When the initial uptake of (ethylcyclopentadienyl)(pyrrolyl)ruthenium after the inhibitor acetylacetone (enol) (100 Pa; a full layer wherever it stays) on bare Ru(0001) versus amorphous SiO2 with 4.1 OH per nm² (precursor at 10 Pa) is calculated with transition-state theory on optB88-vdW//r²SCAN+rVV10 (no better than guessing on published processes) (remark: r2SCAN+rVV10 missed its lab check on sticking probabilities; first steps on ideal surfaces, not a film's selectivity; one patch of a glass that a learned potential made; the limits are for a further step that takes 1 s or no time; the slab has a lower form; this approach missed its lab check on selectivity; uptake on Ru(0001) is rough; uptake on SiO2 is rough), the lower limit of log10 of the uptake rate on Ru(0001) over that on SiO2 (250 °C) is -14.2 and the upper limit of log10 of the uptake rate on Ru(0001) over that on SiO2 (250 °C) is -11.8.